{"compound": "beta-BaZrF6", "system": "(1 1 0) facet, 15.8 Å film", "method": "r²SCAN+D3(BJ)-ATM", "surface formation energy [J/m2]": 0.46}
{"compound": "Zr2Ge", "space_group": "I4/mcm", "system": "(1 0 1) facet, 10.4 Å film", "method": "PET-MAD-S 1.6 (machine-learned potential)", "surface formation energy [J/m2]": 1.82}
{"compound": "Gd2S3", "space_group": "Pnma", "system": "(001) surface, 7.5 Å film", "method": "DFT-HSE06", "remark": "doubtful: it includes the strain energy of another functional's geometry", "surface formation energy [J/m2]": 0.73}
{"compound": "SrYPt2P2", "space_group": "P-3m1", "system": "(11-20) facet, 4.1 Å film", "method": "DFT (LDA)", "remark": "doubtful: it includes the strain energy of another functional's geometry", "surface formation energy [J/m2]": 1.49}
{"compound": "Ti7Ni3", "space_group": "P63mc", "system": "(10-10) surface, 13.5 Å film", "method": "SevenNet-l3i5 (machine-learned potential)", "surface formation energy [J/m2]": 1.25}
{"compound": "MgLu2TiO6", "space_group": "R-3", "system": "(11-20) facet, 5.4 Å film", "method": "HISS", "remark": "doubtful: it includes the strain energy of another functional's geometry", "surface formation energy [J/m2]": 1.20}
{"compound": "MgLaYAg", "space_group": "P4mm", "system": "(110) surface, 5.3 Å film", "method": "vdW-DF-C09", "remark": "doubtful: it includes the strain energy of another functional's geometry", "surface formation energy [J/m2]": 1.19}
{"compound": "La2AuZnSi2", "space_group": "P-6m2", "system": "(11-20) facet, 6.4 Å film", "method": "DFT-PBEsol", "surface formation energy [J/m2]": 1.35}
{"compound": "Sc3Rh2Al", "space_group": "P4/mmm", "system": "(1 1 0) facet, 9.1 Å film", "method": "HISS+SOC", "remark": "doubtful: it includes the strain energy of another functional's geometry", "surface formation energy [J/m2]": 1.68}
{"compound": "Ag3Te", "space_group": "P63/mmc", "system": "(0001) surface, 9.5 Å film", "method": "HISS", "remark": "doubtful: it includes the strain energy of another functional's geometry", "surface formation energy [J/m2]": 0.55}
{"compound": "Zr6CN2", "space_group": "P-31m", "system": "(10-10) facet, 9.8 Å film", "method": "r²SCAN+SOC", "remark": "doubtful: it includes the strain energy of another functional's geometry", "surface formation energy [J/m2]": 2.00}
{"compound": "Mo4BSi", "space_group": "P4/mcc", "system": "(101) surface, 3.7 Å film", "method": "DFT-PBEsol", "surface formation energy [J/m2]": 2.78}
{"compound": "ZrOsAs", "space_group": "P-62m", "system": "(10-10) facet, 5.7 Å film", "method": "rev-vdW-DF2", "remark": "doubtful: it includes the strain energy of another functional's geometry", "surface formation energy [J/m2]": 2.19}
{"compound": "V3Cr2Ru", "space_group": "P4/mmm", "system": "(1 0 1) facet, 5.5 Å film", "method": "r²SCAN+rVV10", "surface formation energy [J/m2]": 3.79}
{"compound": "La4AuBr5", "space_group": "C2/m", "system": "(0 1 0) facet, 8.1 Å film", "method": "DFT-HSE06", "remark": "doubtful: it includes the strain energy of another functional's geometry", "surface formation energy [J/m2]": 0.51}
{"compound": "RhIn2", "space_group": "Fm-3m", "system": "(111) surface, 10.9 Å film", "method": "r²SCAN+SOC", "surface formation energy [J/m2]": 0.90}
{"compound": "Cs2PoAt6", "space_group": "Fm-3m", "system": "(111) surface, 13.8 Å film", "method": "PET-MAD-S 1.6 (machine-learned potential)", "surface formation energy [J/m2]": 0.08}
{"compound": "Ti2NiZn5", "space_group": "I4/mmm", "system": "(1 0 0) facet, 9.6 Å film", "method": "MACE-MPA-0 (machine-learned potential)", "surface formation energy [J/m2]": 1.38}
{"compound": "Ni2Si", "space_group": "Fm-3m", "system": "(1 1 1) facet, 12.1 Å film", "method": "DFT-PBEsol", "surface formation energy [J/m2]": 1.59}
{"compound": "V2W", "space_group": "P-3m1", "system": "(10-10) surface, 3.7 Å film", "method": "r²SCAN+D3(BJ)", "surface formation energy [J/m2]": 3.44}
{"compound": "CoMoAs2", "space_group": "P63/mmc", "system": "(10-10) facet, 14.8 Å film", "method": "DFT-PBEsol", "surface formation energy [J/m2]": 1.80}
{"compound": "MoAl4", "space_group": "I4/m", "system": "(1 0 0) facet, 9.8 Å film", "method": "DFT (LDA)", "remark": "doubtful: it includes the strain energy of another functional's geometry", "surface formation energy [J/m2]": 2.01}
{"compound": "KCaBr3", "space_group": "R-3", "system": "(0001) facet, 14.3 Å film", "method": "DFT-r2SCAN", "surface formation energy [J/m2]": 0.13}
{"compound": "Sc2CoAl4Ge2", "space_group": "I4/mmm", "system": "(1 0 0) facet, 4.0 Å film", "method": "DFT (LDA)", "remark": "doubtful: it includes the strain energy of another functional's geometry", "surface formation energy [J/m2]": 1.69}
{"compound": "Cd4ZnSe2Te3", "space_group": "Imm2", "system": "(0 1 0) facet, 8.8 Å film", "method": "Stillinger-Weber (force field)", "surface formation energy [J/m2]": 0.67}
{"compound": "K2NaZnF6", "space_group": "Fm-3m", "system": "(1 1 0) facet, 8.8 Å film", "method": "PET-MAD-S 1.6 (machine-learned potential)", "surface formation energy [J/m2]": 0.53}
{"compound": "LaFeF6", "space_group": "Fm-3m", "system": "(0 0 1) facet, 8.5 Å film", "method": "DFT-PBEsol", "surface formation energy [J/m2]": 0.42}
{"compound": "Ta5Ru6Cu", "space_group": "Immm", "system": "(0 0 1) facet, 13.1 Å film", "method": "rev-vdW-DF2", "remark": "doubtful: it includes the strain energy of another functional's geometry", "surface formation energy [J/m2]": 2.77}
{"compound": "YSeF", "space_group": "P63/mmc", "system": "(11-20) surface, 5.9 Å film", "method": "r²SCAN+SOC", "surface formation energy [J/m2]": 0.89}
{"compound": "Mg4La2PtPd", "space_group": "Amm2", "system": "(0 1 0) facet, 6.4 Å film", "method": "DFT-r2SCAN", "surface formation energy [J/m2]": 1.01}
{"compound": "Li2S", "space_group": "P63/mmc", "system": "(11-20) facet, 7.8 Å film", "method": "DFT (LDA)", "remark": "doubtful: it includes the strain energy of another functional's geometry", "surface formation energy [J/m2]": 0.55}
{"compound": "Pu2TaRh9", "space_group": "P-3m1", "system": "(0001) facet, 20.4 Å film", "method": "r²SCAN+D3(BJ)-ATM", "surface formation energy [J/m2]": 2.12}